Computed values

Ge5Sb3 (Pm-3m) was studied in HSEsol (remark: doubtful: the cell and its end members may not have kept one structure), where its ΔH_mix from the R-3m end members Sb and Ge equals 85.19 meV per atom.